Task: estimate the HISS+SOC result for Cu2GeS2SeTeZn (#1).
Answer: calculated energy gap 1.5 eV

Q: What does HISS give for the CoTa(010) surface (#63) (12.4 Å slab)?
A: The calculated energy gap is 0.0 eV.